Computed values

orthorhombic In2Ga2SbTe3 (space group Imm2) | PET-OMat-S (machine-learned potential) | E_f: -0.17 eV/atom
tetragonal lanthanum ferrite (LaFeO3) (space group P4/mbm) | DFT (PBEsol) | magnetic moment per atom: 0.58 Bohr magnetons per atom; vs experiment: LaFeO3 (orthorhombic perovskite, Pnma): saturation moment per atom 0.0088 μB (single crystal, in a saturating field, weak ferromagnetic moment of canted antiferromagnet)
tetragonal CdMgO2 (space group I-42d) | MS1 (remark: doubtful) | hole effective mass (harmonic mean over directions): 1.106 m₀
monoclinic Co3CuSe4S4 (space group C2/m), +4.5% shear strain between [010] and [100] | DFT (LDA) | DOS within ~0.4 eV of E_F: 0.647 states/eV per atom
hexagonal Ga5Sb3S (space group P6_3/mcm) | PET-OMAD-S (machine-learned potential) | E_f: 0.01 eV/atom
monoclinic AgCuSnTe3 (space group P2_1/m), -1.6% uniaxial strain along [100] | SevenNet-l3i5 (machine-learned potential) | average volume per atom: 26.9 A^3/atom
tetragonal Ag2MgCl2I2 (space group I4/mmm), at 1.5 GPa | DD-r2SCANH | computed smallest valence-to-conduction band gap at the same k-point: 4.000 eV
NaCuSe (space group Cmme), -2% biaxial strain in the (001) plane | DFT (PBEsol) | distance from Cu to its farthest first-shell neighbor: 2.247 Å | out-of-plane strain normal to (001): 4.259 %